Computed values

compound & symmetry & case & method & remark & energy of substitution [eV] \\
\hline
TiTaSi$_{4}$ & P-1 & Ni on the Si site (NiSi) (next to 4 Si, 3 Ta and 1 Ti), 1 in every 24 substituted & r²SCAN & doubtful: it includes the strain energy of another functional's geometry & -1.53 \\